Crystal, System, Theory, Remark, ¹⁷O NMR quadrupolar coupling parameter C_Q [MHz], Asymmetry ηQ of the quadrupole coupling tensor
"a-InGaZnO4 (low density, 5.24 g/cc)", "O atom (bonded to 2 In, 1 Ga and 1 Zn at 1.88 to 2.32 Å), defect-free, quenched sample 3", r²SCAN, such values missed their lab check; a learned potential made the glass, -3.14, 0.70